{"compound": "Ti₃GeN₂", "space_group": "P6₃/mmc, hexagonal", "method": "PBEsol+DMFT at 600 K with a fixed double counting, paramagnetic", "PM-state E_gap (DMFT) [eV]": 0.0, "ratio of the DMFT effective mass to the band mass": 1.17, "γ_DMFT per f.u. [mJ/(mol K²)]": 7.0, "maximum DMFT instantaneous local moment √⟨m_z²⟩ [μB]": 1.56, "largest long-time local moment (z component, paramagnetic DMFT) [μB]": 0.09}